Formula	Symmetry	Case	Functional	Remark	Result
ZnCN2	I-42d, tetragonal	ε = -1.5% along [110], all other strain components zero	PBEsol	-	energy relative to the unstrained cell 0.845 meV/atom; uniaxial stress, positive in tension -1.390 GPa
InGa2P2Sb	Cm, monoclinic	-	PET-OMAD-S (machine-learned potential)	-	elastic Debye temperature 291.7 K
CdHOF	Pmn21, orthorhombic	-	PBEsol	-	formation energy -1.54 eV per atom
SbGa3P4	P3m1, trigonal	-	GFN1-xTB (tight binding)	without LO-TO splitting	highest zone-center phonon 342 cm⁻¹